DFT results

Calculations on wolframite-type GaTaO₄ (+2% biaxial strain parallel to (010), zero out-of-plane strain) with HSE (remark: doubtful) yield a hole effective mass (harmonic mean over directions) of 3.179 m_0.

Calculations on BaTiTe₃ (P3m1, No. 156) with r²SCAN yield a hole effective mass (harmonic mean over directions) of 0.812 m_0.

Calculations on SiO₂ (P2₁/c, No. 14) (-0.75% (100) biaxial strain) with rev-vdW-DF2 yield a hole effective mass (harmonic mean over directions) of 2.814 m_0.

Calculations on CdZrN2 (P3m1) (on the lattice of ZnZrN2) with vdW-DF3-opt1 yield a hole effective mass (harmonic mean over directions) of 0.453 m_0.